Computed values

Compound & Symmetry & Case & Theory & Remark & Result \\
\hline
triclinic TiMo3S6Te2 & P1 & - & r²SCAN & - & mean density of states in a window of roughly ±0.4 eV centred on E_F 0.348 states/eV per atom \\
Y6GaBi2 & P31m & Lu substituting for Y (11-fold site), 1 in 18 & r²SCAN & - & mean density of states in a window of roughly ±0.4 eV centred on E_F 1.233 states/eV per atom \\
tetragonal MgLa2Y & I-4m2 & - & r²SCAN & - & mean density of states in a window of roughly ±0.4 eV centred on E_F 1.431 states/eV per atom \\
RuCoCu2 & P4/mmm & Mn substituting for Co, 1 in 9 & HISS & - & mean density of states in a window of roughly ±0.4 eV centred on E_F 0.360 states/eV per atom; spin polarization P close to the Fermi level -21.64 %; total spin magnetic moment of the cell 35.53 μB; highest spin magnetic moment among all atomic sites 4.149 μB \\
Ti2V2Cr & Fmmm & - & optPBE-vdW & - & mean density of states in a window of roughly ±0.4 eV centred on E_F 1.560 states/eV per atom \\
tetragonal Pt2AuCu5 & I4/mmm & - & r²SCAN-L & - & mean density of states in a window of roughly ±0.4 eV centred on E_F 0.403 states/eV per atom \\
cubic HfTaFe4 & F-43m & Zn at the Fe position, substitution level 1/16 & GGA-PBEsol & - & mean density of states in a window of roughly ±0.4 eV centred on E_F 1.017 states/eV per atom; spin polarization P close to the Fermi level -13.12 %; highest spin magnetic moment among all atomic sites 1.608 μB \\
cubic yttrium hexaboride & Pm-3m & Pb at the Y position, substitution level 1/8 & GGA-PBEsol & - & mean density of states in a window of roughly ±0.4 eV centred on E_F 0.124 states/eV per atom \\
tetragonal Y3Zn & P4/mmm & neutral vacant Y site (4-fold site), cell size N_atoms = 32 & r²SCAN & - & mean density of states in a window of roughly ±0.4 eV centred on E_F 1.240 states/eV per atom \\
monoclinic InGaNAs & Cm & P at the N position (next to 1 Ga and 3 In), substitution level 1/8 & r²SCAN+rVV10 & - & mean density of states in a window of roughly ±0.4 eV centred on E_F 0.119 states/eV per atom \\
Zr2NbSe6 & - & As at the Se position (next to 1 Nb and 2 Zr) in a sheet, substitution level 1/18 & r²SCAN+D3(BJ)-ATM & doubtful & mean density of states in a window of roughly ±0.4 eV centred on E_F 0.336 states/eV per atom \\
L10 CoPt & - & Ti at the Pt position, substitution level 1/16 & r²SCAN & doubtful & mean density of states in a window of roughly ±0.4 eV centred on E_F 0.843 states/eV per atom; spin polarization P close to the Fermi level -62.66 %; total spin magnetic moment of the cell 36.18 μB; highest spin magnetic moment among all atomic sites 2.142 μB \\